First-principles data

According to r2SCAN+rVV10, Ac3AgSiSe7 (P6_3, #173) has a shear modulus of 28 GPa and a Young's modulus of 73 GPa.
According to r2SCAN+rVV10, RbKSn2 (I4_1/acd, #142) has a shear modulus of 10 GPa and a Young's modulus of 24 GPa.
According to r2SCAN, ErMo15C8 (Cm) has a shear modulus of 141 GPa and a Young's modulus of 360 GPa.
At the r2SCAN level, Y6In3O2 (I4/mmm, #139) shows a shear modulus of 33 GPa and a Young's modulus of 86 GPa.